With PET-OMat-S (machine-learned potential), we obtain for a (100)-oriented CuBiOTe surface (P4/nmm) (t_film = 8.0 Å) a surface energy σ of 0.29 J/m^2.
With PBE, we obtain for a (100)-oriented NaTaO3 surface (Cmcm) (t_film = 14.4 Å) a surface energy σ of 0.27 J/m^2.
Calculations on the (010) surface of LiGaO2 (Pna21) (9.6 Å film) with r2SCAN yield a surface energy σ of 1.48 J/m^2.
With PET-OMat-S (machine-learned potential), we obtain for a (110)-oriented CuSn4 surface (Ccce) (t_film = 8.5 Å) a surface energy σ of 0.41 J/m^2.
With RPBE, we obtain for a (110)-oriented MoOS surface (F-43m) (t_film = 9.8 Å) (remark: doubtful: it includes the strain energy of another functional's geometry) a surface energy σ of -0.13 J/m^2.
Calculations on the (11-20) surface of AgInSe2 (P3m1) (4.3 Å film) with MACE-MPA-0 (machine-learned potential) yield a surface energy σ of 0.17 J/m^2.
Calculations on the (010) surface of Ag2CuSn (P21/m) (4.6 Å film) with PBEsol+D3(BJ) (remark: doubtful: it includes the strain energy of another functional's geometry) yield a surface energy σ of 1.45 J/m^2.
Calculations on a (11-20)-oriented TiCrC2 surface (R-3m) (t_film = 5.9 Å) with r2SCAN+rVV10 (remark: doubtful: it includes the strain energy of another functional's geometry) yield a surface energy σ of 3.25 J/m^2.
With PBE, we obtain for the (001) surface plane of VO2(R) (t_film = 4.3 Å) a surface energy σ of 1.41 J/m^2.
Calculations on a (010)-oriented β-Ga2Se3 surface (Cc) (t_film = 6.0 Å) with PBE yield a surface energy σ of 0.30 J/m^2.
Calculations on a (0001)-oriented epsilon-In2S3 surface (t_film = 5.9 Å) with LDA (remark: doubtful: it includes the strain energy of another functional's geometry) yield a surface energy σ of 0.43 J/m^2.
Calculations on a (110)-oriented β-SrSi2 surface (I4_1/amd) (t_film = 7.9 Å) with SevenNet-0 (machine-learned potential) yield a surface energy σ of 0.48 J/m^2.
With EAM (force field), we obtain for a (11-20)-oriented Ag3Al4 surface (R3m) (t_film = 7.3 Å) a surface energy σ of 1.09 J/m^2.
With PBEsol, we obtain for a (11-20)-oriented wurtzite MgO surface (P6_3mc) (t_film = 9.9 Å) a surface energy σ of 1.47 J/m^2. In experiments on MgO (Fm-3m), the mean surface energy is 1 J/m² (298 K, in vacuum).
With MACE-MPA-0 (machine-learned potential), we obtain for the (111) surface of IrSn2 (Fm-3m) (11.0 Å film) a surface energy σ of 0.72 J/m^2.
Calculations on the (111) surface of CuNi3 (Pm-3m) (8.1 Å film) with PET-OMat-S (machine-learned potential) yield a surface energy σ of 1.90 J/m^2.